Computed values

Compound & Symmetry & Method & Resistivity times mean free path, ρλ (in the basal plane) [10⁻¹⁶ Ω m²] & Resistivity times mean free path, ρλ (along c) [10⁻¹⁶ Ω m²] \\
\hline
HfMoGa & I4mm & r2SCAN & 17.45 & 9.607 \\